Computed values

hexagonal RbTaO3 with 4H stacking, C2221 space group, no applied stress
functional: r2SCAN+rVV10
remark: not checked against measurements; the 4H hexagonal cell's phonons weren't tested
average Rb–ligand bond length: 3.000 Å
ECoN(Rb): 11.8
average Ta–ligand bond length: 1.986 Å
ECoN(Ta): 5.6